{"formula": "NiCoMn", "sg": "P3m1, trigonal", "case": "ε_biax = +3% in the (0001) plane", "xc": "LDA", "density of states within about 0.2 eV of the Fermi energy [states/eV per atom]": 1.812, "Fermi velocity averaged over the Fermi surface [10⁵ m/s]": 2.318, "maximum local spin moment [μ_B]": 0.001}
{"formula": "VCd2ScO6", "sg": "P4/mmm, tetragonal", "xc": "GGA-PBEsol", "remark": "doubtful", "density of states within about 0.2 eV of the Fermi energy [states/eV per atom]": 0.052}
{"formula": "titanium(IV) sulfide", "sg": "P-3m1, trigonal", "xc": "r²SCAN", "density of states within about 0.2 eV of the Fermi energy [states/eV per atom]": 0.103}
{"formula": "Ga2Pt2TiSr", "sg": "Imm2, orthorhombic", "case": "at 1 GPa", "xc": "GGA-PBE", "density of states within about 0.2 eV of the Fermi energy [states/eV per atom]": 0.696}
{"formula": "Co5NbTa2Ti2", "sg": "P4/mmm, tetragonal", "case": "ε_biax = -1.5% in the (110) plane", "xc": "r²SCAN", "density of states within about 0.2 eV of the Fermi energy [states/eV per atom]": 1.089}
{"formula": "Hf2Ti3C2N3", "sg": "Cm, monoclinic", "xc": "GGA-PBE", "density of states within about 0.2 eV of the Fermi energy [states/eV per atom]": 0.309}
{"formula": "TaTiN2", "sg": "P-6m2, hexagonal", "case": "at 2 GPa", "xc": "LAK", "density of states within about 0.2 eV of the Fermi energy [states/eV per atom]": 0.432, "Fermi velocity averaged over the Fermi surface [10⁵ m/s]": 3.853}
{"formula": "InCu3", "sg": "P-3m1, trigonal", "xc": "LDA", "remark": "doubtful", "density of states within about 0.2 eV of the Fermi energy [states/eV per atom]": 0.312}